Relaxed structures from a DFT study of Hf at the coincidence interface of Ru(0001) with β-Si3N4(0001)

They can include metastable forms and reference structures, such as a clean host or a free molecule. Learned potentials proposed many of the starting structures, and made any amorphous part.

A periodic cell (HfN96Ru150Si72), relaxed in r2SCAN with the first 67 atoms held:
319
Lattice="13.5215 0 0 -6.7608 11.71 0 0 0 24.551" pbc="T T T"
Ru 2.24 0.791 0.638
Ru 4.955 5.45 0.638
Ru -3.128 5.488 0.618
Ru -0.438 5.472 0.638
Ru 6.314 7.772 0.618
Ru -3.189 10.163 0.618
Ru 4.944 0.763 0.735
Ru -0.457 0.888 0.662
Ru -1.814 3.144 0.735
Ru 6.22 3.066 0.662
Ru 9.002 3.11 0.68
Ru 7.588 5.405 0.707
Ru -1.715 7.775 0.707
Ru 0.995 7.759 0.662
Ru 3.627 7.806 0.735
Ru -0.434 10.147 0.68
Ru -5.877 10.243 0.707
Ru 4.95 10.166 0.68
Ru 7.614 0.785 0.839
Ru 10.392 0.82 0.839
Ru 3.578 3.05 0.823
Ru 0.849 3.183 0.823
Ru 2.329 5.48 0.823
Ru -4.508 7.808 0.788
Ru 2.273 10.108 0.839
N 11.282 1.07 21.818
N 2.063 1.39 21.819
N 6.953 1.432 21.818
N 4.525 4.998 21.819
N 0.169 5.326 21.819
N 8.827 5.316 21.804
N -2.257 8.893 21.804
N 2.044 9.211 21.818
N 6.948 9.215 21.804
Si 9.543 3.704 21.879
Si -1.563 5.524 21.944
Si 5.563 6.399 21.944
Si 5.194 9.401 21.879
Si -1.219 10.318 21.879
Si -4.003 11.5 21.944
N 4.497 0.027 22.009
Si 5.221 1.648 21.953
Si -1.186 2.462 21.953
N -2.228 3.9 22.009
Si 2.723 7.603 21.953
N 4.488 7.787 22.009
N 9.013 0.001 23.216
Si 10.805 0.17 23.215
Si 7.971 1.469 23.215
N 8.974 2.833 23.203
N 2.252 3.904 23.213
Si 8.375 6.158 23.232
N -4.508 7.808 23.184
Si -2.761 8.08 23.232
Si 7.904 9.185 23.232
Si 1.502 10.075 23.215
N -0.181 10.261 23.203
N 4.724 10.329 23.203
Si 1.597 2.174 23.281
Si 4.079 4.202 23.281
Si 1.082 5.337 23.281
N -0.166 2.264 23.372
N 4.882 2.631 23.372
N -2.109 6.414 23.38
N 6.606 6.427 23.38
N 2.041 6.818 23.372
N -4.501 10.583 23.38
Ru 10.341 3.92 2.733
Ru 4.985 8.601 2.734
Ru -1.805 10.899 2.735
Ru 0.915 1.539 2.776
Ru 3.595 1.505 2.802
Ru 6.289 1.568 2.783
Ru 11.737 1.575 2.784
Ru -0.493 3.938 2.803
Ru 2.252 3.903 2.817
Ru 4.968 3.924 2.778
Ru 7.647 3.888 2.759
Ru -1.826 6.235 2.84
Ru 0.878 6.243 2.776
Ru 9.012 6.2 2.753
Ru 3.659 6.262 2.801
Ru 6.312 6.268 2.839
Ru -3.117 8.606 2.755
Ru -0.433 8.587 2.759
Ru 2.258 8.565 2.783
Ru 7.626 8.611 2.754
Ru -4.488 10.914 2.842
Ru 6.301 10.945 2.76
Ru 8.994 1.581 2.858
Ru 0.893 10.899 2.857
Ru 3.634 10.937 2.858
Ru 2.248 0.772 4.906
Ru 4.958 0.766 4.932
Ru 7.643 0.773 4.923
Ru 10.372 0.787 4.922
Ru 13.068 0.777 4.92
Ru 0.885 3.111 4.92
Ru 3.614 3.109 4.917
Ru 6.307 3.116 4.92
Ru 9.015 3.14 4.915
Ru 11.707 3.116 4.924
Ru -0.455 5.466 4.904
Ru 2.251 5.477 4.917
Ru 4.962 5.46 4.906
Ru 7.663 5.454 4.904
Ru 10.353 5.451 4.91
Ru -1.804 7.813 4.9
Ru 0.9 7.803 4.917
Ru 3.609 7.813 4.928
Ru 6.304 7.817 4.909
Ru 9.011 7.804 4.902
Ru -3.145 10.14 4.92
Ru -0.474 10.137 4.92
Ru 2.261 10.132 4.924
Ru 4.974 10.13 4.918
Ru 7.651 10.143 4.904
Ru 2.253 3.896 7.039
Ru 7.665 3.892 7.047
Ru 9.021 6.257 7.035
Ru -3.175 8.576 7.045
Ru 7.674 8.566 7.047
Ru 9.02 1.542 7.059
Ru 11.741 1.541 7.075
Ru 0.899 1.558 7.085
Ru 3.605 1.571 7.082
Ru 6.309 1.569 7.072
Ru -0.436 3.884 7.08
Ru 4.944 3.896 7.078
Ru 10.385 3.888 7.055
Ru -1.806 6.249 7.069
Ru 0.898 6.242 7.072
Ru 3.591 6.234 7.072
Ru 6.308 6.241 7.064
Ru -0.458 8.59 7.058
Ru 2.231 8.575 7.075
Ru 4.947 8.58 7.069
Ru -4.516 10.918 7.079
Ru -1.8 10.938 7.072
Ru 0.895 10.925 7.073
Ru 3.607 10.916 7.073
Ru 6.305 10.917 7.062
Ru 9.05 3.088 9.125
Ru -0.439 5.449 9.149
Ru 7.711 5.453 9.112
Ru 10.339 5.46 9.138
Ru -1.832 7.855 9.147
Ru 13.092 0.737 9.243
Ru 2.246 0.795 9.158
Ru 4.955 0.844 9.207
Ru 7.66 0.782 9.198
Ru 10.38 0.752 9.195
Ru -1.739 3.073 9.191
Ru 0.899 3.086 9.25
Ru 3.62 3.123 9.237
Ru 6.309 3.144 9.203
Ru 2.22 5.469 9.216
Ru 4.945 5.45 9.158
Ru 0.852 7.8 9.235
Ru 3.544 7.778 9.186
Ru 6.329 7.797 9.155
Ru 9.006 7.788 9.25
Ru -3.16 10.125 9.153
Ru -0.449 10.148 9.2
Ru 2.237 10.145 9.189
Ru 4.951 10.141 9.2
Ru 7.622 10.084 9.155
Ru 6.373 6.224 11.149
Ru -1.851 6.272 11.102
Ru -4.522 10.875 11.116
Ru 9.038 1.506 11.221
Ru 2.259 3.919 11.234
Ru 7.733 3.89 11.175
Ru 10.491 3.9 11.2
Ru 3.521 6.236 11.244
Ru 4.9 8.466 11.21
Ru -1.873 11.031 11.224
Ru 0.924 10.969 11.244
Ru 11.713 1.416 11.275
Ru 6.421 1.627 11.28
Ru 9.008 6.15 11.322
Ru 0.841 6.212 11.34
Ru -3.118 8.629 11.311
Ru -0.552 8.565 11.31
Ru 7.598 8.583 11.32
Ru 2.13 8.652 11.263
Ru 3.549 10.921 11.255
Ru 6.38 10.863 11.318
Ru 0.957 1.511 11.356
Ru 3.54 1.668 11.399
Ru -0.345 3.904 11.363
Ru 4.916 3.995 11.391
N 2.124 1.407 13.233
N 0.168 5.32 13.226
N -2.125 8.778 13.23
N 6.994 9.348 13.248
N 11.276 1.255 13.333
Si 5.031 1.541 13.302
Si -1.185 2.604 13.305
Si 9.461 3.775 13.275
Si -1.557 5.622 13.274
Si 5.605 6.482 13.282
Si 2.831 7.558 13.3
N 2.139 9.127 13.319
Si 5.287 9.576 13.283
Si -1.123 10.17 13.295
Si -4.043 11.458 13.275
N 6.773 1.679 13.418
N 11.195 3.993 13.36
N 4.761 4.913 13.411
N 8.675 5.298 13.402
N 4.6 7.911 13.369
N -2.24 11.557 13.392
Hf 6.745 3.952 13.585
N 9.009 0.015 14.548
N 2.248 3.921 14.54
Si 10.773 0.272 14.619
Si 1.567 2.301 14.619
Si 1.197 5.323 14.62
N -4.479 7.874 14.617
Si -2.72 8.005 14.643
Si 7.994 9.287 14.647
Si 1.602 10.067 14.622
Si 7.92 1.367 14.664
N -0.172 2.517 14.722
N 8.809 2.932 14.693
Si 3.951 4.13 14.714
Si 8.36 6.296 14.732
N -2.044 6.409 14.747
N 2.29 6.7 14.722
N -0.146 10.273 14.711
N 4.745 10.384 14.707
N 4.723 2.543 14.752
N 6.585 6.299 14.765
N -4.521 10.685 14.751
N 4.518 0.02 16.123
N 11.252 1.075 16.113
N 6.976 1.434 16.141
N 2.037 1.456 16.102
Si -1.208 2.482 16.135
Si 9.493 3.75 16.139
N 11.254 3.904 16.101
N 0.226 5.352 16.1
Si -1.535 5.524 16.141
Si 2.755 7.622 16.137
N 4.517 7.823 16.11
N -2.224 8.864 16.101
N 2.048 9.238 16.112
N 6.987 9.254 16.097
Si 5.23 9.453 16.112
Si -1.193 10.296 16.121
Si -4.005 11.552 16.149
Si 5.224 1.625 16.174
N 4.508 4.956 16.16
N 8.797 5.367 16.158
Si 5.541 6.391 16.179
N 9.017 0.008 17.53
Si 10.774 0.203 17.54
Si 1.535 2.299 17.544
N 2.251 3.915 17.533
Si 1.21 5.345 17.541
N -4.502 7.828 17.536
Si -2.74 8.008 17.534
Si 7.976 9.254 17.536
Si 1.546 10.097 17.541
Si 7.975 1.43 17.564
N -0.224 2.467 17.576
N 4.744 2.494 17.601
N 8.991 2.881 17.557
Si 4.003 4.099 17.586
Si 8.302 6.219 17.583
N -2.015 6.391 17.578
N 6.538 6.375 17.604
N 2.244 6.778 17.577
N -0.214 10.28 17.557
N 4.747 10.303 17.551
N -4.519 10.695 17.578
N 4.506 0.008 19.032
N 11.286 1.042 18.981
N 2.016 1.431 18.983
N 6.983 1.456 18.992
Si 5.222 1.622 19.043
Si -1.208 2.482 19.026
Si 9.516 3.723 19
N -2.25 3.912 19.024
N 4.521 4.949 19.01
N 8.78 5.333 18.994
N 0.223 5.358 18.983
Si -1.537 5.529 19.023
Si 5.544 6.39 19.043
Si 2.746 7.622 19.028
N 4.504 7.813 19.029
N -2.233 8.849 18.972
N 2.014 9.23 18.98
N 6.983 9.264 18.969
Si 5.221 9.43 18.989
Si -1.209 10.292 18.994
Si -4.011 11.532 19.026
N 9.016 0.003 20.436
Si 10.778 0.184 20.41
Si 7.979 1.437 20.418
Si 1.537 2.289 20.423
N 9.021 2.866 20.419
N 2.25 3.906 20.442
Si 4.006 4.095 20.435
Si 1.208 5.335 20.421
Si 8.298 6.204 20.416
N -4.507 7.814 20.419
Si -2.751 7.997 20.401
Si 7.975 9.24 20.401
Si 1.53 10.096 20.412
N -0.228 10.286 20.42
N 4.733 10.278 20.418
N -0.218 2.466 20.467
N 4.733 2.489 20.476
N -2.03 6.386 20.465
N 6.542 6.383 20.474
N 2.239 6.766 20.467
N -4.513 10.671 20.464

A periodic cell (HfN96Ru149Si72), relaxed in r2SCAN with the first 67 atoms held:
318
Lattice="13.5215 0 0 -6.7608 11.71 0 0 0 24.551" pbc="T T T"
Ru 2.24 0.791 0.638
Ru 4.955 5.45 0.638
Ru -3.128 5.488 0.618
Ru -0.438 5.472 0.638
Ru 6.314 7.772 0.618
Ru -3.189 10.163 0.618
Ru 4.944 0.763 0.735
Ru -0.457 0.888 0.662
Ru -1.814 3.144 0.735
Ru 6.22 3.066 0.662
Ru 9.002 3.11 0.68
Ru 7.588 5.405 0.707
Ru -1.715 7.775 0.707
Ru 0.995 7.759 0.662
Ru 3.627 7.806 0.735
Ru -0.434 10.147 0.68
Ru -5.877 10.243 0.707
Ru 4.95 10.166 0.68
Ru 7.614 0.785 0.839
Ru 10.392 0.82 0.839
Ru 3.578 3.05 0.823
Ru 0.849 3.183 0.823
Ru 2.329 5.48 0.823
Ru -4.508 7.808 0.788
Ru 2.273 10.108 0.839
N 11.282 1.07 21.818
N 2.063 1.39 21.819
N 6.953 1.432 21.818
N 4.525 4.998 21.819
N 0.169 5.326 21.819
N 8.827 5.316 21.804
N -2.257 8.893 21.804
N 2.044 9.211 21.818
N 6.948 9.215 21.804
Si 9.543 3.704 21.879
Si -1.563 5.524 21.944
Si 5.563 6.399 21.944
Si 5.194 9.401 21.879
Si -1.219 10.318 21.879
Si -4.003 11.5 21.944
N 4.497 0.027 22.009
Si 5.221 1.648 21.953
Si -1.186 2.462 21.953
N -2.228 3.9 22.009
Si 2.723 7.603 21.953
N 4.488 7.787 22.009
N 9.013 0.001 23.216
Si 10.805 0.17 23.215
Si 7.971 1.469 23.215
N 8.974 2.833 23.203
N 2.252 3.904 23.213
Si 8.375 6.158 23.232
N -4.508 7.808 23.184
Si -2.761 8.08 23.232
Si 7.904 9.185 23.232
Si 1.502 10.075 23.215
N -0.181 10.261 23.203
N 4.724 10.329 23.203
Si 1.597 2.174 23.281
Si 4.079 4.202 23.281
Si 1.082 5.337 23.281
N -0.166 2.264 23.372
N 4.882 2.631 23.372
N -2.109 6.414 23.38
N 6.606 6.427 23.38
N 2.041 6.818 23.372
N -4.501 10.583 23.38
Ru 10.342 3.922 2.736
Ru 4.985 8.603 2.736
Ru -1.804 10.902 2.736
Ru 0.917 1.542 2.776
Ru 3.595 1.507 2.804
Ru 6.29 1.571 2.787
Ru 11.736 1.579 2.787
Ru -0.493 3.944 2.804
Ru 2.254 3.905 2.826
Ru 4.969 3.929 2.777
Ru 7.65 3.89 2.762
Ru -1.823 6.234 2.846
Ru 0.877 6.245 2.777
Ru 9.013 6.204 2.756
Ru 3.662 6.264 2.805
Ru 6.31 6.27 2.845
Ru -3.115 8.609 2.756
Ru -0.43 8.588 2.762
Ru 2.259 8.568 2.786
Ru 7.627 8.614 2.755
Ru -4.486 10.921 2.846
Ru 6.301 10.949 2.762
Ru 8.995 1.584 2.861
Ru 0.895 10.903 2.861
Ru 3.635 10.941 2.86
Ru -0.454 0.784 4.924
Ru 2.25 0.781 4.925
Ru 4.962 0.771 4.933
Ru 7.647 0.78 4.929
Ru 10.371 0.796 4.928
Ru 0.89 3.119 4.924
Ru 3.615 3.119 4.925
Ru 6.311 3.122 4.924
Ru 9.017 3.145 4.919
Ru 11.707 3.124 4.935
Ru -0.45 5.47 4.924
Ru 2.254 5.477 4.924
Ru 4.962 5.463 4.926
Ru 7.666 5.458 4.904
Ru 10.356 5.455 4.918
Ru -4.508 7.808 4.902
Ru -1.799 7.817 4.902
Ru 0.902 7.809 4.923
Ru 3.611 7.818 4.934
Ru 6.304 7.821 4.916
Ru -3.142 10.147 4.916
Ru -0.47 10.143 4.919
Ru 2.262 10.137 4.928
Ru 4.974 10.136 4.919
Ru 7.651 10.151 4.903
Ru 9.02 6.267 7.043
Ru -3.169 8.585 7.041
Ru 7.678 8.579 7.042
Ru 0.903 1.566 7.08
Ru 3.612 1.581 7.085
Ru 6.317 1.586 7.089
Ru 9.023 1.567 7.081
Ru 11.741 1.552 7.091
Ru -0.437 3.896 7.086
Ru 2.256 3.906 7.083
Ru 4.958 3.903 7.078
Ru 7.674 3.903 7.063
Ru 10.377 3.892 7.068
Ru 0.907 6.249 7.079
Ru 3.593 6.244 7.083
Ru 6.318 6.244 7.086
Ru -1.797 6.254 7.084
Ru -0.45 8.6 7.062
Ru 2.235 8.583 7.088
Ru 4.946 8.591 7.068
Ru -4.51 10.933 7.085
Ru -1.793 10.946 7.068
Ru 0.899 10.936 7.078
Ru 3.608 10.928 7.08
Ru 6.305 10.928 7.061
Ru 10.347 5.475 9.143
Ru 6.328 7.823 9.143
Ru -1.828 7.869 9.149
Ru -3.148 10.129 9.142
Ru 7.624 10.097 9.15
Ru 13.09 0.744 9.239
Ru 2.251 0.814 9.166
Ru 7.669 0.796 9.209
Ru 10.377 0.774 9.209
Ru 4.973 0.85 9.206
Ru -1.75 3.081 9.209
Ru 9.022 3.115 9.205
Ru 6.337 3.159 9.236
Ru 2.226 5.443 9.248
Ru 4.936 5.449 9.165
Ru -0.421 5.456 9.167
Ru 7.729 5.46 9.151
Ru -4.506 7.81 9.231
Ru 0.862 7.815 9.236
Ru 3.542 7.789 9.204
Ru 2.242 10.149 9.208
Ru -0.444 10.161 9.202
Ru 4.949 10.152 9.203
Ru 0.939 3.115 9.253
Ru 3.601 3.161 9.251
Ru -1.84 6.282 11.107
Ru 6.363 6.268 11.108
Ru -4.513 10.882 11.106
Ru 10.491 3.92 11.218
Ru 4.909 8.48 11.218
Ru -1.868 11.029 11.219
Ru 11.733 1.424 11.281
Ru 0.96 1.492 11.331
Ru 9.04 1.508 11.262
Ru 3.595 1.636 11.323
Ru 6.427 1.645 11.281
Ru -0.37 3.893 11.328
Ru 4.998 3.989 11.328
Ru 7.697 4.004 11.322
Ru 0.816 6.242 11.33
Ru 3.55 6.202 11.315
Ru 9.04 6.198 11.307
Ru -3.117 8.635 11.31
Ru -0.546 8.574 11.313
Ru 7.607 8.597 11.309
Ru 2.131 8.651 11.28
Ru 3.55 10.944 11.258
Ru 6.382 10.856 11.316
Ru 0.939 10.978 11.258
Hf 2.26 3.906 12.036
N 2.09 1.443 13.233
N 4.465 4.99 13.233
N 0.202 5.274 13.231
N 8.674 5.287 13.225
N -2.165 8.776 13.23
N 7.001 9.358 13.228
N 11.31 1.204 13.325
N 6.823 1.39 13.324
Si 5.12 1.556 13.323
Si -1.215 2.596 13.321
Si 9.386 3.725 13.307
Si -1.55 5.582 13.267
Si 5.603 6.354 13.266
Si 2.85 7.56 13.322
N 2.147 9.121 13.325
Si 5.292 9.522 13.307
Si -1.165 10.17 13.309
Si -4.061 11.484 13.268
N 11.157 3.976 13.355
N 4.621 7.862 13.353
N -2.264 11.582 13.355
N 2.252 3.904 14.433
N 9.013 0 14.557
Si 10.764 0.25 14.625
Si 7.921 1.392 14.626
Si 8.269 6.204 14.633
N 9.011 7.806 14.582
Si -2.753 7.965 14.635
Si 7.996 9.25 14.634
Si 1.593 10.069 14.626
Si 1.536 2.265 14.658
N -0.189 2.517 14.736
N 4.674 2.483 14.737
N 8.938 2.833 14.707
Si 4.029 4.103 14.659
Si 1.19 5.341 14.658
N -2.017 6.39 14.734
N 6.538 6.356 14.733
N 2.269 6.71 14.736
N -0.164 10.229 14.707
N 4.742 10.358 14.706
N -4.527 10.673 14.734
N 11.265 1.052 16.116
N 2.023 1.434 16.115
N 6.976 1.424 16.117
Si 9.491 3.714 16.117
N 11.258 3.895 16.115
N 4.505 4.94 16.115
N 0.228 5.337 16.114
N 8.779 5.332 16.089
Si -1.543 5.508 16.144
Si 5.538 6.388 16.143
N 4.501 7.818 16.115
N -2.25 8.842 16.09
N 2.037 9.234 16.117
N 6.986 9.246 16.09
Si 5.228 9.439 16.116
Si -1.204 10.268 16.117
Si -4 11.525 16.144
N -2.244 11.708 16.116
Si 5.228 1.612 16.152
Si -1.22 2.472 16.151
Si 2.747 7.627 16.151
N 9.013 0 17.534
Si 10.769 0.192 17.541
Si 7.969 1.426 17.541
N 2.252 3.904 17.503
Si 8.296 6.192 17.528
N 9.013 7.807 17.52
Si -2.752 7.994 17.529
Si 7.972 9.235 17.529
Si 1.54 10.094 17.541
Si 1.53 2.289 17.553
N -0.225 2.461 17.585
N 4.741 2.48 17.585
N 8.994 2.868 17.554
Si 4.011 4.086 17.554
Si 1.214 5.337 17.553
N -2.016 6.381 17.576
N 6.531 6.362 17.576
N 2.24 6.771 17.585
N -0.222 10.26 17.554
N 4.745 10.293 17.554
N -4.52 10.679 17.576
N 4.503 0.002 19.029
N 11.285 1.036 18.982
N 2.015 1.423 18.987
N 6.981 1.451 18.983
Si 5.221 1.618 19.032
Si -1.213 2.476 19.031
Si 9.51 3.716 18.99
N -2.253 3.905 19.029
N 4.519 4.939 18.987
N 0.222 5.349 18.987
N 8.775 5.327 18.966
Si -1.54 5.52 19.024
Si 5.548 6.38 19.023
Si 2.748 7.619 19.031
N 4.506 7.805 19.029
N -2.241 8.842 18.967
N 2.012 9.226 18.982
N 6.983 9.254 18.967
Si 5.221 9.422 18.99
Si -1.214 10.284 18.99
Si -4.012 11.522 19.024
N 9.013 0.001 20.44
Si 10.775 0.181 20.41
Si 7.976 1.437 20.41
Si 1.537 2.287 20.423
N 9.017 2.867 20.419
N 2.252 3.904 20.435
Si 4.011 4.094 20.424
Si 1.209 5.333 20.423
Si 8.297 6.195 20.398
N -4.508 7.808 20.416
Si -2.754 7.994 20.398
Si 7.974 9.234 20.398
Si 1.527 10.095 20.41
N -0.232 10.281 20.419
N 4.732 10.274 20.419
N -0.217 2.464 20.471
N 4.735 2.486 20.471
N -2.03 6.383 20.465
N 6.54 6.374 20.465
N 2.24 6.763 20.471
N -4.514 10.666 20.465

A periodic cell (HfN96Ru149Si72), relaxed in r2SCAN with the first 67 atoms held:
318
Lattice="13.5215 0 0 -6.7608 11.71 0 0 0 24.551" pbc="T T T"
Ru 2.24 0.791 0.638
Ru 4.955 5.45 0.638
Ru -3.128 5.488 0.618
Ru -0.438 5.472 0.638
Ru 6.314 7.772 0.618
Ru -3.189 10.163 0.618
Ru 4.944 0.763 0.735
Ru -0.457 0.888 0.662
Ru -1.814 3.144 0.735
Ru 6.22 3.066 0.662
Ru 9.002 3.11 0.68
Ru 7.588 5.405 0.707
Ru -1.715 7.775 0.707
Ru 0.995 7.759 0.662
Ru 3.627 7.806 0.735
Ru -0.434 10.147 0.68
Ru -5.877 10.243 0.707
Ru 4.95 10.166 0.68
Ru 7.614 0.785 0.839
Ru 10.392 0.82 0.839
Ru 3.578 3.05 0.823
Ru 0.849 3.183 0.823
Ru 2.329 5.48 0.823
Ru -4.508 7.808 0.788
Ru 2.273 10.108 0.839
N 11.282 1.07 21.818
N 2.063 1.39 21.819
N 6.953 1.432 21.818
N 4.525 4.998 21.819
N 0.169 5.326 21.819
N 8.827 5.316 21.804
N -2.257 8.893 21.804
N 2.044 9.211 21.818
N 6.948 9.215 21.804
Si 9.543 3.704 21.879
Si -1.563 5.524 21.944
Si 5.563 6.399 21.944
Si 5.194 9.401 21.879
Si -1.219 10.318 21.879
Si -4.003 11.5 21.944
N 4.497 0.027 22.009
Si 5.221 1.648 21.953
Si -1.186 2.462 21.953
N -2.228 3.9 22.009
Si 2.723 7.603 21.953
N 4.488 7.787 22.009
N 9.013 0.001 23.216
Si 10.805 0.17 23.215
Si 7.971 1.469 23.215
N 8.974 2.833 23.203
N 2.252 3.904 23.213
Si 8.375 6.158 23.232
N -4.508 7.808 23.184
Si -2.761 8.08 23.232
Si 7.904 9.185 23.232
Si 1.502 10.075 23.215
N -0.181 10.261 23.203
N 4.724 10.329 23.203
Si 1.597 2.174 23.281
Si 4.079 4.202 23.281
Si 1.082 5.337 23.281
N -0.166 2.264 23.372
N 4.882 2.631 23.372
N -2.109 6.414 23.38
N 6.606 6.427 23.38
N 2.041 6.818 23.372
N -4.501 10.583 23.38
Ru 10.337 3.925 2.736
Ru 4.979 8.606 2.736
Ru -1.809 10.904 2.735
Ru 0.907 1.545 2.781
Ru 3.591 1.512 2.806
Ru 6.286 1.572 2.787
Ru 11.733 1.583 2.786
Ru -0.498 3.943 2.807
Ru 2.25 3.909 2.819
Ru 4.962 3.93 2.779
Ru 7.645 3.893 2.759
Ru -1.833 6.241 2.841
Ru 9.006 6.207 2.756
Ru 0.874 6.251 2.78
Ru 3.65 6.273 2.81
Ru 6.306 6.277 2.842
Ru -3.121 8.613 2.756
Ru -0.436 8.591 2.763
Ru 2.254 8.57 2.786
Ru 7.619 8.618 2.757
Ru -4.495 10.921 2.845
Ru 6.295 10.953 2.759
Ru 8.988 1.587 2.861
Ru 0.888 10.906 2.861
Ru 3.626 10.943 2.87
Ru 2.238 0.785 4.909
Ru 4.949 0.78 4.933
Ru 7.633 0.787 4.943
Ru 10.359 0.798 4.929
Ru 13.054 0.79 4.939
Ru 0.876 3.124 4.924
Ru 3.604 3.122 4.926
Ru 6.296 3.128 4.923
Ru 11.696 3.131 4.936
Ru 9.001 3.153 4.918
Ru -0.465 5.478 4.905
Ru 2.241 5.489 4.926
Ru 4.949 5.474 4.911
Ru 7.653 5.468 4.901
Ru 10.344 5.463 4.917
Ru -1.812 7.825 4.901
Ru 0.891 7.814 4.93
Ru 6.29 7.827 4.92
Ru 8.999 7.818 4.902
Ru -0.483 10.15 4.927
Ru 2.25 10.144 4.934
Ru 4.958 10.144 4.922
Ru -3.157 10.153 4.922
Ru 7.639 10.158 4.907
Ru 3.596 7.828 4.951
Ru 2.239 3.92 7.043
Ru 9.001 6.278 7.039
Ru -3.19 8.596 7.041
Ru 0.881 1.58 7.096
Ru 3.59 1.595 7.091
Ru 6.291 1.597 7.091
Ru 9.001 1.579 7.068
Ru 11.713 1.56 7.086
Ru -0.45 3.906 7.087
Ru 4.934 3.916 7.083
Ru 7.647 3.922 7.056
Ru 10.356 3.908 7.062
Ru -1.817 6.266 7.073
Ru 0.891 6.257 7.088
Ru 3.569 6.261 7.1
Ru 6.298 6.26 7.08
Ru -0.47 8.605 7.066
Ru 2.22 8.598 7.097
Ru 4.919 8.613 7.079
Ru 7.654 8.591 7.05
Ru -4.534 10.94 7.082
Ru 0.879 10.944 7.078
Ru 3.582 10.938 7.105
Ru 6.278 10.937 7.066
Ru -1.816 10.956 7.067
Ru 7.701 5.48 9.147
Ru 10.331 5.487 9.144
Ru 6.29 7.841 9.149
Ru -1.852 7.876 9.149
Ru -3.18 10.146 9.149
Ru 2.231 0.821 9.159
Ru 7.645 0.811 9.193
Ru 10.324 0.764 9.197
Ru 13.069 0.757 9.243
Ru 4.931 0.866 9.205
Ru -1.773 3.109 9.189
Ru 9.002 3.141 9.172
Ru 6.3 3.184 9.231
Ru -0.45 5.47 9.163
Ru 4.918 5.467 9.158
Ru 0.828 7.815 9.239
Ru 3.52 7.808 9.232
Ru 8.989 7.821 9.231
Ru 7.595 10.114 9.158
Ru -0.473 10.158 9.192
Ru 2.234 10.187 9.229
Ru 4.901 10.189 9.231
Ru 0.887 3.105 9.255
Ru 3.615 3.152 9.263
Ru 2.203 5.496 9.262
Ru -1.863 6.282 11.118
Ru 6.339 6.288 11.102
Ru -4.545 10.9 11.111
Ru 11.706 1.447 11.228
Ru 8.954 1.629 11.239
Ru 10.476 3.91 11.203
Ru 4.877 8.514 11.249
Ru -1.905 11.051 11.209
Ru 6.383 1.669 11.269
Ru -0.378 3.897 11.345
Ru 2.237 3.919 11.255
Ru 4.95 4.003 11.345
Ru 7.677 4.01 11.302
Ru 9.022 6.204 11.308
Ru -3.143 8.641 11.307
Ru -0.568 8.588 11.336
Ru 2.106 8.64 11.269
Ru 7.59 8.608 11.306
Ru 6.377 10.897 11.322
Ru 0.791 11.034 11.262
Ru 0.945 1.515 11.373
Ru 3.537 1.677 11.397
Ru 0.802 6.221 11.351
Ru 3.532 6.184 11.368
Hf 3.32 11.017 12.103
N 2.121 1.373 13.226
N 4.519 5.004 13.226
N 0.169 5.286 13.213
N 8.703 5.26 13.232
N -2.117 8.748 13.212
N 11.325 1.05 13.298
N 6.832 1.334 13.315
Si 5.117 1.52 13.324
Si -1.197 2.504 13.289
Si 9.391 3.685 13.294
N 11.169 3.897 13.348
Si -1.569 5.529 13.272
Si 5.657 6.335 13.284
Si 2.909 7.585 13.303
N 2.356 9.25 13.322
N 7.1 9.292 13.261
Si -1.113 10.149 13.29
Si -4.031 11.426 13.285
N 4.682 7.842 13.381
Si 5.423 9.446 13.362
N -2.234 11.534 13.36
N 2.263 3.897 14.525
N 2.324 11.683 14.476
Si 7.94 1.382 14.605
Si 1.583 2.28 14.616
Si 4.004 4.091 14.616
Si 1.222 5.31 14.601
Si 8.315 6.176 14.642
N -4.456 7.77 14.6
Si -2.707 7.939 14.626
Si 10.854 0.231 14.713
N -0.176 2.46 14.705
N 4.691 2.47 14.721
N 8.961 2.806 14.71
N 6.588 6.346 14.747
N -2.019 6.352 14.731
N 2.262 6.745 14.694
Si 8.06 9.203 14.675
Si 1.619 10.044 14.652
N -0.123 10.195 14.707
N 4.818 10.335 14.729
N -4.481 10.629 14.759
N 2.043 1.42 16.099
N 7.007 1.394 16.102
Si 5.249 1.604 16.137
Si -1.173 2.478 16.145
Si 9.521 3.696 16.119
N -2.235 3.879 16.111
N 4.523 4.924 16.092
N 0.253 5.328 16.089
N 8.806 5.307 16.1
Si -1.509 5.494 16.138
Si 5.564 6.354 16.141
Si 2.769 7.602 16.139
N 4.527 7.791 16.121
N -2.21 8.819 16.083
N 2.072 9.224 16.126
N 7.02 9.215 16.111
Si 5.264 9.398 16.147
Si -1.179 10.252 16.115
Si -3.978 11.52 16.15
N -2.215 11.693 16.113
N 11.306 1.05 16.154
Si 7.989 1.416 17.537
Si 1.561 2.279 17.54
N 2.273 3.893 17.523
Si 4.029 4.08 17.535
Si 1.229 5.319 17.536
Si 8.316 6.177 17.532
N -4.484 7.792 17.527
Si -2.727 7.978 17.524
Si 8.001 9.221 17.547
Si 1.558 10.08 17.548
N 2.277 11.698 17.513
Si 10.794 0.177 17.566
N -0.197 2.458 17.584
N 4.767 2.472 17.572
N 9.017 2.853 17.556
N 6.552 6.344 17.579
N -1.995 6.367 17.57
N 2.255 6.759 17.575
N -0.201 10.25 17.555
N 4.767 10.278 17.563
N -4.497 10.668 17.585
N 11.302 1.03 18.991
N 2.03 1.416 18.987
N 6.996 1.441 18.975
Si 5.234 1.613 19.024
Si -1.193 2.474 19.028
Si 9.525 3.707 18.992
N -2.239 3.898 19.027
N 4.532 4.931 18.979
N 0.236 5.341 18.978
N 8.788 5.316 18.973
Si -1.525 5.513 19.02
Si 5.561 6.368 19.021
Si 2.76 7.606 19.027
N 4.519 7.795 19.03
N -2.225 8.833 18.963
N 2.027 9.217 18.986
N 6.998 9.244 18.975
Si 5.236 9.409 19.002
Si -1.202 10.277 18.988
Si -3.998 11.517 19.028
N -2.243 11.706 19.029
Si 10.782 0.177 20.416
Si 7.981 1.434 20.41
Si 1.546 2.285 20.419
N 9.024 2.862 20.42
N 2.259 3.901 20.44
Si 4.018 4.092 20.417
Si 1.214 5.327 20.42
Si 8.302 6.192 20.398
N -4.5 7.804 20.419
Si -2.745 7.99 20.396
Si 7.984 9.23 20.406
Si 1.532 10.09 20.41
N -0.226 10.277 20.42
N 4.737 10.27 20.419
N 2.259 11.707 20.433
N -0.21 2.461 20.472
N 4.744 2.483 20.464
N -2.022 6.378 20.461
N 6.546 6.37 20.467
N 2.245 6.76 20.469
N -4.505 10.662 20.469
